First-principles data

According to r²SCAN ΔSCF, a Pt dopant on a Si site in zinc-blende Si0.5Ge0.5 (space group F-43m, No. 216) (an ordered alloy, charge -2, atom: Si with 4 Ge at 2.34 to 2.40 Å, 4.0 Å from the defect) (remark: such values missed their lab check; metastable, as the same atoms form a lower defect; the ground state's spin is unsure; one k-point can split like atoms by about 0.3 eV; the frozen core may make Si's shifts 10 to 20% too large) has a core-level Si 2p binding-energy shift (relative to the perfect crystal) of -0.69 eV, an initial-state part of the Si 2p shift (relative to the perfect crystal) of -0.67 eV and a final-state (screening) part of the Si 2p shift (relative to the perfect crystal) of -0.02 eV. At the PBEsol ΔSCF on HSE06 geometries level, a Si atom (bonded to 4 C at 1.84 to 1.88 Å; bonded to the added C; 5.8 Å into the 4H-SiC from the interface at the Si face (0001) of 4H-SiC) at interstitial C (charge +1; spin moment 1 μB; 6.8 Å into the 4H-SiC from the interface at the Si face (0001) of 4H-SiC) in a stack of SiO2 on the (0001) and (000-1) surfaces of 4H-SiC (remark: atoms' shifts narrowly missed their lab check; one small model of the interface; the mean of any spin-split line; the frozen core made Si's shifts 12% too large in test molecules) shows a core-level Si 2p binding-energy shift (relative to the same atom without the defect) of 0.43 eV. At the PBEsol ΔSCF on HSE06 geometries level, a Si atom (bonded to 2 O at 1.59 to 1.62 Å, 1 Ge at 2.37 Å and 1 Si at 2.37 Å; bonded to the added O; 0.4 Å into the Si0.75Ge0.25 from the Si0.75Ge0.25/SiO2 interface at the channel's upper face) at a Si dangling bond (backed by one Ge, one O and one Si) with added O (charge -1; 0.3 Å into the amorphous SiO2 from the Si0.75Ge0.25/SiO2 interface at the channel's upper face) in a stack of HfO2/SiO2 on Si0.75Ge0.25(001) pseudomorphically strained to Si (remark: atoms' shifts narrowly missed their lab check; one small model of the interface; the alloy is an ordered stand-in; the frozen core made Si's shifts 12% too large in test molecules) shows a core-level Si 2p binding-energy shift (relative to the same atom without the defect) of 0.21 eV, an initial-state part of the Si 2p shift (relative to the same atom without the defect) of 0.09 eV and a final-state (screening) part of the Si 2p shift (relative to the same atom without the defect) of 0.12 eV. At the PBEsol ΔSCF on HSE06 geometries level, a Si atom (bonded to 4 O at 1.58 to 1.72 Å; 4.2 Å from the defect's centre; 0.9 Å into the amorphous SiO2 from the interface) at interstitial H (charge +1; 0.9 Å into the amorphous SiO2 from the interface) in a stack of HfO2 on SiO2 (both amorphous) (remark: atoms' shifts narrowly missed their lab check; one small model of the interface; the frozen core made Si's shifts 12% too large in test molecules) shows a core-level Si 2p binding-energy shift (relative to the mean line inside the amorphous SiO2 without the defect) of -0.13 eV, an initial-state part of the Si 2p shift (relative to the mean line inside the amorphous SiO2 without the defect) of 0.26 eV and a final-state (screening) part of the Si 2p shift (relative to the mean line inside the amorphous SiO2 without the defect) of -0.39 eV. According to PBEsol ΔSCF on HSE06 geometries, a Si atom (bonded to 3 O at 1.60 to 1.75 Å and 1 Hf at 2.96 Å; 1.3 Å from the defect's centre; 0.2 Å into the amorphous SiO2 from the interface) at an O vacancy (charge 0; 0.4 Å into the orthorhombic Hf0.5Zr0.5O2 from the interface) in a stack of o-Hf0.5Zr0.5O2(100) on a-SiO2 (remark: atoms' shifts narrowly missed their lab check; one small model of the interface; the alloy is an ordered stand-in; the frozen core made Si's shifts 12% too large in test molecules) has a core-level Si 2p binding-energy shift (relative to the same atom without the defect) of -1.08 eV, an initial-state part of the Si 2p shift (relative to the same atom without the defect) of -0.56 eV and a final-state (screening) part of the Si 2p shift (relative to the same atom without the defect) of -0.52 eV. According to HSE06 ΔSCF, a Si atom (bonded to 1 H at 1.47 Å and 3 O at 1.63 to 1.65 Å; 1.6 Å from the defect's centre; 2.6 Å into the amorphous SiO2 from the interface) at an O dangling bond (backed by one Si) (charge 0; spin moment 1 μB; 4.2 Å into the amorphous SiO2 from the interface) in a stack of SiO2 layer on the (111) surface of silicon (remark: atoms' shifts narrowly missed their lab check; one small model of the interface; the mean of any spin-split line; atoms move off their sites; the defect has rebonded away from its first site; the frozen core made Si's shifts 12% too large in test molecules; includes this model's interface dipole) has a core-level Si 2p binding-energy shift (relative to the mean line inside the Si without the defect) of 3.48 eV. At the PBEsol ΔSCF on r²SCAN geometries level, a Si dopant on a Zr site neighboring a Nb dopant on a Zr site in baddeleyite (zirconia) (charge +1, atom: Si with 4 O at 1.64 to 1.71 Å, part of the defect) (remark: such values missed their lab check; the frozen core may make Si's shifts 10 to 20% too large) shows a core-level Si 2p binding-energy shift (relative to Si on Zr's site at charge 0) of 0.04 eV. According to HSE06 ΔSCF, a Si atom (bonded to 4 O at 1.60 to 1.75 Å; 2.7 Å from the defect's centre; 2.7 Å into the amorphous SiO2 from the interface) at an O vacancy (charge +2; 4.3 Å into the amorphous SiO2 from the interface) in a stack of SiO2/GaN(1-100) (remark: atoms' shifts narrowly missed their lab check; one small model of the interface; the frozen core made Si's shifts 12% too large in test molecules) has a core-level Si 2p binding-energy shift (relative to the same atom without the defect) of 1.64 eV. At the r²SCAN ΔSCF on HSE06 geometries level, a Si atom (bonded to 1 B at 2.04 Å and 3 Si at 2.35 to 2.37 Å; bonded to the added B; 1.8 Å into the Si from the interface) at a Si dangling bond (backed by two Si and one O) with B in place of the Si (charge 0; 1.1 Å into the Si from the interface) in a stack of HfO2 on Si(001) (remark: atoms' shifts narrowly missed their lab check; one small model of the interface; the frozen core made Si's shifts 12% too large in test molecules) shows a core-level Si 2p binding-energy shift (relative to the same atom without the defect) of -0.02 eV. According to HSE06 ΔSCF, a Si atom (bonded to 3 O at 1.62 to 1.63 Å and 1 Si at 2.55 Å; 1.3 Å from the defect's centre; 5.3 Å into the amorphous SiO2 from the other interface) at an O vacancy (charge 0; 5.5 Å into the amorphous SiO2 from the interface) in a stack of SiO2/strained-Si0.75Ge0.25(110) (in-plane lattice constant of Si) (remark: atoms' shifts narrowly missed their lab check; one small model of the interface; the frozen core made Si's shifts 12% too large in test molecules; includes this model's interface dipole) has a core-level Si 2p binding-energy shift (relative to the mean line inside the Si0.75Ge0.25 without the defect) of 3.51 eV. At the r²SCAN ΔSCF on HSE06 geometries level, a Si atom (bonded to 4 O at 1.61 to 1.64 Å; bonded to the added O; 2.6 Å into the amorphous SiO2 from the Si/SiO2 interface at the channel's upper face) at interstitial O (charge 0; 1.4 Å into the amorphous SiO2 from the Si/SiO2 interface at the channel's upper face) in a stack of HfO2/SiO2 (IL)/Si(001) (remark: atoms' shifts narrowly missed their lab check; one small model of the interface; atoms move off their sites; the frozen core made Si's shifts 12% too large in test molecules; includes this model's interface dipole) shows a core-level Si 2p binding-energy shift (relative to the mean line inside the Si without the defect) of 4.10 eV. At the HSE06 ΔSCF level, a Si atom (bonded to 1 F at 1.61 Å and 3 Si at 2.36 to 2.44 Å; bonded to the added F; 1.1 Å into the Si from the interface) at a Si dangling bond (backed by three Si) with added F (charge 0; 0.3 Å into the Si from the interface) in a stack of Si2N2O layer on the (001) surface of silicon (remark: atoms' shifts narrowly missed their lab check; one small model of the interface; the frozen core made Si's shifts 12% too large in test molecules) shows a core-level Si 2p binding-energy shift (relative to the mean line inside the Si without the defect) of 1.24 eV.